Calculated properties

The reaction O-H* + AlMe2Cl → O-AlMeCl* + CH4 (first ligand exchange) on hydroxylated monoclinic ZrO2(-111), with 4.5 bridging OH per nm² (1.33 nm² cell) was studied in RPBE//r²SCAN+rVV10 (remark: not checked against measurements), where its reactant adsorption energy (negative if bound) equals -0.96 eV, its reaction energy ΔE, separated reactants → separated products equals -2.48 eV, its reaction energy to the adsorbed product state, referenced to the separated reactants, before desorption equals -2.40 eV and its desorption energy of the volatile product equals -0.08 eV. Within r2SCAN meta-GGA, Sn on P's site in zinc-blende InP [F-43m] (charge -1) is found to have a d_Sn–In (4 nearest In) of 2.70 Å and a force constant k of the Sn–In stretch (4 nearest In atoms) of 7.5 eV/Å².